Computed values

Task: estimate the LDA result for InAsS3 (space group Immm, #71) (remark: doubtful: it includes the strain energy of another functional's geometry).
Answer: formation energy per atom -0.04 eV/atom

Q: What does HSE give for the (100) surface of V3Ru5 (space group Pbam) (13.0 Å film) (remark: doubtful: it includes the strain energy of another functional's geometry)?
A: The specific surface energy is 3.37 J/m2.

Task: estimate the TASK result for a Bi_Ge center in ZnGeSn2O6 (space group R3, #146) (site fraction 1/4).
Answer: theoretical maximum gap around the Fermi energy 1.746 eV and theoretical HOMO-LUMO gap 0.000 eV

Task: estimate the r²SCAN result for a Fe_Mn center (8-fold site) in Ti2WMn3 (space group P4/mmm, #123) (8.33% Fe doping) (remark: doubtful: the average over energy may be far from the value at the Fermi level itself, and can even change the other way).
Answer: density of electronic states g(E) within roughly 0.4 eV on either side of the Fermi level 0.494 states/eV per atom

Task: estimate the r²SCAN result for the (10-10) face of MgZn2O3 (space group P-3m1, #164) (10.4 Å thick layer).
Answer: ionization energy 5.30 eV

Task: estimate the HSE result for Sb substituting for Pd in TiPdGe (space group P-62m) (1 in 9) (remark: doubtful: it includes the strain energy of another functional's geometry).
Answer: substitution energy 3.11 eV

Q: What does OFR2 give for a Cu_Ni center (next to 12 Al) in Ni3Al8 (space group C2/m, #12) (site fraction 1/9)?
A: The density of electronic states g(E) within roughly 0.4 eV on either side of the Fermi level is 0.462 states/eV per atom.

Q: What does r²SCAN give for a neutral Cr-on-Sc antisite in ScIn2CrS6 (space group R3) (40-atom cell)?
A: The mean radial displacement of the defect's first coordination shell (positive outward) is -0.091 angstrom and the largest displacement magnitude among host-lattice atoms is 0.100 angstrom.